{"formula": "tetragonal WAg₂Se₄", "sg": "I4̄2m, no. 121", "case": "two-dimensional structure, 2L", "xc": "r²SCAN+rVV10", "directionally averaged hole effective mass (harmonic mean) [m_0]": 0.546}
{"formula": "monoclinic Bi₆Se₂S₄Te₃", "sg": "Cm, no. 8", "xc": "r²SCAN+D3(BJ)", "directionally averaged hole effective mass (harmonic mean) [m_0]": 0.500, "ΔH_mix relative to Bi₂Se₂Te (R3m) and Bi₂S₂Te (R3m) [meV/atom]": 3.901}
{"formula": "orthorhombic AuTlThS₃", "sg": "Cmcm, no. 63", "xc": "r2SCAN meta-GGA", "directionally averaged hole effective mass (harmonic mean) [m_0]": 0.795, "median photon energy of the optical transitions [eV]": 4.987}
{"formula": "ZnTe", "sg": "R-3m", "xc": "rSCAN", "directionally averaged hole effective mass (harmonic mean) [m_0]": 0.344, "lab value": "ZnTe (zincblende, F-43m): hole mass 0.6 m_e"}
{"formula": "orthorhombic Ca₂SrTe₃", "sg": "Immm, no. 71", "xc": "r2SCAN meta-GGA", "directionally averaged hole effective mass (harmonic mean) [m_0]": 0.362}
{"formula": "monoclinic Sc₂Mg₃SiO₈", "sg": "Cm, no. 8", "xc": "r2SCAN meta-GGA", "directionally averaged hole effective mass (harmonic mean) [m_0]": 2.176}
{"formula": "orthorhombic ordered Sn₀.₇₅Si₀.₂₅O₂", "sg": "C222, no. 21", "xc": "DFT (PBEsol)", "remark": "doubtful", "directionally averaged hole effective mass (harmonic mean) [m_0]": 3.053}
{"formula": "monoclinic ordered CaS₀.₈Se₀.₂", "sg": "C2/m, no. 12", "xc": "MS1", "directionally averaged hole effective mass (harmonic mean) [m_0]": 0.589}